Simulation summary

According to r2SCAN+rVV10, Ca(ClO4)2·4H2O in P-1 has an energy above the hull (EAH) of 30 meV/atom, an atomization energy per atom of 3.45 eV atom⁻¹ and a density of 2.23 g/cm³. In the lab, Ca(ClO4)2·4H2O (P-1) shows a density of 2.1 g/cm³.

At the r2SCAN meta-GGA level, SnGeSi2 in I-42d shows a single-crystal elastic constant C11 of 124 GPa, a single-crystal elastic constant C12 of 47.0 GPa, a single-crystal elastic constant C13 of 47.4 GPa, a single-crystal elastic constant C33 of 122 GPa, a single-crystal elastic constant C44 of 62.9 GPa and a single-crystal elastic constant C66 of 62.8 GPa.